Simulation summary

compound  space group  system  functional  remark  distance from the Mn atom to its nearest neighbour, O (charge -1) [Å]  displacement of the Mn atom from the lattice site (charge -1) [Å]  distance from the Mn atom to its nearest neighbour, O (charge -2) [Å]  displacement of the Mn atom from the lattice site (charge -2) [Å]
HfZrO4 (hafnium zirconium oxide)  P-1, triclinic  Mn substituting for Zr, chemically ordered alloy  HSE06 hybrid DFT  this charge state isn't settled  1.87  0.26  2.08  0.07
zircon-type HfSiO4  -  Mn substituting for Si  DD-RSH-CAM  -  1.81  0.00  1.91  0.00